DFT results

CaPt3P (space group I4mm) | DFT-r2SCAN | formation energy: -0.95 eV/atom
In5Al2As4Sb3 (space group Cm) | evGW0@r2SCAN | calculated widest gap near the Fermi level: 0.482 eV | calculated gap between filled and empty levels: 0.482 eV
Cu4Al3 (space group R3) | rev-vdW-DF2 | density of states within about 0.4 eV of the Fermi level: 0.293 states/eV per atom
Al2V2O7 (space group C2/c), (001) slab, 9.7 Å slab | MGGAC | largest spin moment on one atom: 1.084 μB